Calculated properties

* clean aluminum (111) surface, ordered monolayer of C6H6O (R-OH → RO* + ½ H2, R = phenyl), 4.84 × 10¹⁴ molecules/cm², 2 per cell: BEEF-vdW on rev-vdW-DF2 geometries (remark: this kind of calculation missed its lab check; such changes were mostly too negative; a thicker slab binds a little more weakly) coating-induced work function change -0.17 eV
* amorphous Ga-Zn oxide (Ga:Zn = 2:1), O atom (bonded to 1 Ga and 3 Zn; 3.67 Å from the defect) at interstitial H (charge -1; as a hydroxyl; nearest metals Ga at 2.5 Å, Zn at 2.5 Å, Ga at 2.5 Å, Ga at 2.7 Å and Ga at 2.8 Å): r²SCAN (remark: not checked against measurements; a learned potential made the glass; metals trap two of the electrons; without the cell's charged background, about 0.2 eV higher per unit of positive charge; with the core hole its sign may differ) initial-state O 1s core-level binding energy shift relative to the O average in the defect-free film 0.68 eV, ΔEB(O 1s, initial state) with respect to the same site in the defect-free cell -0.05 eV